DFT results

We ran r²SCAN with HSE06 band edges on Sb_Si in barium silver silicide Ba2AgSi3 (space group Fddd) (Wyckoff position 16f (0.12, 0.47, 0.12), at the chemical potential limit most favorable to the defect) and found that its defect formation energy with E_F halfway between the VBM and CBM is 0.70 eV.
When Li on Ca's site in Ca2ScSbO6 (space group P21/c) (in the growth that favours it most) is calculated with r²SCAN with HSE06 band edges (remark: further charges may be stable), the defect formation energy with E_F halfway between the VBM and CBM is 0.20 eV.
When Ge on B's site in Mg3(BO3)2 (space group Pnnm) (in the growth that favours it most) is calculated with r²SCAN with HSE06 band edges, the defect formation energy with E_F halfway between the VBM and CBM is 2.25 eV.
We ran r²SCAN+rVV10 with HSE06 band edges on N_S in cesium nickel sulfide Cs2Ni3S4 (space group P63/mmc) (Wyckoff site 4e at 0, 0, 0.15, growth conditions giving the lowest defect formation energy) and found that its defect formation energy with E_F halfway between the VBM and CBM is 2.24 eV.
We ran r²SCAN with HSE06 band edges on V_La in rhombohedral lanthanum aluminum oxide (space group R-3c) (under the most favorable growth conditions for the defect) and found that its defect formation energy with E_F halfway between the VBM and CBM is 0.31 eV.
When V_Sc in scandium indium oxide ScInO3 (space group R-3) (under the most favorable growth conditions for the defect) is calculated with r²SCAN with HSE06 band edges (remark: further charges may be stable), the defect formation energy with E_F halfway between the VBM and CBM is 3.78 eV.
When S_As in AuAsOS (space group P21) (2a site (0.03, 0.75, 0.59), most favorable growth conditions for the defect) is calculated with r²SCAN with HSE06 band edges, the defect formation energy with E_F halfway between the VBM and CBM is 1.91 eV.
We ran r²SCAN+rVV10 with HSE06 band edges on Ca_Sb in AgCaSbTe3 (space group P21/m) (under the most favorable growth conditions for the defect) and found that its defect formation energy with E_F halfway between the VBM and CBM is -0.21 eV.